cubic VCo3Te4 (space group P-43m) by PET-OMat-S (machine-learned potential) => vL (polycrystal) 2.532 km/s, transverse wave speed cT in a polycrystalline solid 1.097 km/s, Debye temperature from elastic constants 129.7 K